Calculations on Ba3Ca2Si2N6 (space group C2/c) with r2SCAN meta-GGA yield an ε_inf of 5.36, an ionic dielectric constant of 12.3, an index of refraction (n) of 2.31, a linear birefringence of 0.044, a reflectance in the transparent region below the gap of 0.157 and an electronic dipole polarizability of 31.6 Å³ per formula unit.